First-principles data

With HSE, we obtain for a zinc–zinc defect pair (Zn<sub>Ga</sub>–Zn<sub>Ga</sub>) in IGZO (space group P2/m, #10) (row-ordered Ga/Zn, charge state +1, S = 3/2, approximate Cs symmetry) a sum of Ga atomic spin populations of -0.02 electrons, a sum of In atomic spin populations of -0.01 electrons, a sum of O atomic spin populations of 3.00 electrons and a sum of Zn atomic spin populations of 0.03 electrons.